First-principles data

When Cd₂HgZnTe₄ in P4̄m2, no. 115 is calculated with PET-MAD-S 1.6 (machine-learned potential), the cell volume per atom is 33.5 A^3/atom. We ran r²SCAN+rVV10 on NiAlP in F4̄3m, no. 216 and found that its cell volume per atom is 13.3 A^3/atom. When SnPbF₂Br₂ in Pm, no. 6 is calculated with rVV10, the cell volume per atom is 26.6 A^3/atom. When Al₂B₄As₃Sb₃ in P3m1, no. 156 is calculated with LDA, the cell volume per atom is 18.5 A^3/atom.